First-principles data

compound  symmetry  theory  result
INpO5  Pna21  DFT (r2SCAN)  electron density of states mass 13 m_e; effective density of conduction states at 300 K 1.1e+21 per cm³; distance to the next conduction band of its spin 0.00 eV; distance to the conduction bottom of the other spin 0.26 eV; hole density of states mass 31 m_e; effective density of valence states at 300 K 4.3e+21 per cm³
CoCr2Ni6  Fmmm  DFT (r2SCAN)  plasma frequency 3.34 eV; rms Fermi velocity 2.12 ×10⁵ m/s; resistivity times mean free path 10.9 ×10⁻¹⁶ Ω m²; lowest plasma frequency 3.12 eV; highest plasma frequency 3.56 eV; resistivity times mean free path along best axis 10.2 ×10⁻¹⁶ Ω m²
NiRu3Sb8  P2/m  DFT (r2SCAN)  states at the Fermi level per eV per atom of its element (Ni 3d) 0.30; states at the Fermi level per eV per atom of its element (Ru 4d) 0.53; states at the Fermi level per eV per atom of its element (Sb 5s) 0.025; states at the Fermi level per eV per atom of its element (Sb 5p) 0.13
In2PtSr5  Pbam  DFT (r2SCAN)  site moments (In) 0.11 μB
Pd2GeO6  Pnnm  DFT (r2SCAN)  bulk modulus 182 GPa
YAu2Sn2  P21/m  DFT (r2SCAN)  absorption of a small sphere in water (400 to 700 nm) 15 μm²/μm³; absorption of a small sphere in water (700 to 1350 nm) 4.6 μm²/μm³
tribasic lead sulfate (H2O8Pb4S)  -  r2SCAN+rVV10  bulk modulus 34 GPa
Cl2PS4Tl5  Amm2  r2SCAN+rVV10  electron density of states mass 0.45 m_e; effective density of conduction states at 300 K 7.6e+18 per cm³; distance to the next conduction band 0.83 eV; hole mass 0.74 m_e; hole density of states mass 0.80 m_e; effective density of valence states at 300 K 1.8e+19 per cm³